Calculated properties

Q: What does the study of a defect (r²SCAN, against HSE06's band edges) give for substitutional N on the O site in monoclinic Ba2Cu2O3 (space group #12)?
A: The defect capture barrier Eb (classical) is 1.68 eV, the acceptor-related photoluminescence band maximum ħω_max is 1.75 eV and the formation energy of the defect with the Fermi level at mid-gap, under growth conditions that favour it is 2.64 eV.

Task: estimate the the study of a defect (r²SCAN+rVV10, against HSE06's band edges, with one trapped carrier's self-interaction removed) result for substitutional Na on the Cd site in orthorhombic TlCdI3 (space group #62).
Answer: defect capture barrier Eb (classical) 0.54 eV, formation energy of the defect with the Fermi level at mid-gap, under growth conditions that favour it 0.53 eV and photon energy at the emission maximum 1.43 eV